DFT results

[DFT (r2SCAN)] monoclinic Au3AgLa4 (Pm, No. 6): Fermi-level DOS including spin-orbit effects = 0.67 per eV per atom
[DFT (r2SCAN)] CeIr3 (R-3m): Fermi-level DOS including spin-orbit effects = 0.90 per eV per atom
[DFT (r2SCAN)] rhombohedral Ga7InAu3 (R-3c, No. 167): Fermi-level DOS including spin-orbit effects = 0.35 per eV per atom
[r²SCAN+U] Ag3Ni2PtO6 (C2/m): Fermi-level DOS including spin-orbit effects = 0.44 per eV per atom
[DFT (r2SCAN)] tetragonal AuPtHf (P4/mmm, No. 123): Fermi-level DOS including spin-orbit effects = 0.34 per eV per atom
[DFT (r2SCAN)] cubic Ni4LaSb12 (Im-3, No. 204): Fermi-level DOS including spin-orbit effects = 0.68 per eV per atom
[DFT (r2SCAN)] orthorhombic Hf3PN6 (Cmc2_1, No. 36): Fermi-level DOS including spin-orbit effects = 0.09 per eV per atom, cohesive energy per atom with spin-orbit coupling (SOC) = 6.43 eV atom⁻¹
[DFT (r2SCAN)] monoclinic U2Eu3O10 (C2/m, No. 12): Fermi-level DOS including spin-orbit effects = 0.76 per eV per atom
[DFT (r2SCAN)] TiTaCo2Ir2Zn2 (P-4m2): Fermi-level DOS including spin-orbit effects = 0.30 per eV per atom, cohesive energy per atom with spin-orbit coupling (SOC) = 5.15 eV atom⁻¹
[r²SCAN+U] trigonal MoMnTlO6 (P312, No. 149): Fermi-level DOS including spin-orbit effects = 0.20 per eV per atom
[DFT (r2SCAN)] HfB (Cmcm): Fermi-level DOS including spin-orbit effects = 0.39 per eV per atom, cohesive energy per atom with spin-orbit coupling (SOC) = 6.89 eV atom⁻¹
[DFT (r2SCAN)] rhombohedral SnGaPd4Mg2 (R-3m, No. 166): Fermi-level DOS including spin-orbit effects = 0.29 per eV per atom